DFT results

When an O atom (bonded to 1 In, 1 Ga and 2 Zn at 1.89 to 2.22 Å) in a-InGaZnO4 cooled at a rate of 270 × 10¹² K/s (quenched sample no. 6, free of defects) is calculated with LAK on r²SCAN geometries (remark: such values missed their lab check; a learned potential made the glass), the ¹⁷O quadrupolar coupling constant C_Q is 3.02 MHz.